Calculated properties

compound & space group & method & result & observed \\
\hline
ordered Zr$_{0.75}$Hf$_{0.25}$O$_2$ & I$\bar{4}$2m & SevenNet-l3i5 (machine-learned potential) & energy relative to the P-4m2 order -1.315 meV/atom & - \\
caesium germanium chloride & R3m & GGA-PBEsol & lattice constant a 7.456 Å; density 3.509 g/cm³; mean distance to the nearest neighbour 2.688 Å & CsGeCl3 (hexagonal): density = 3.15 g/cm³ (298 K) \\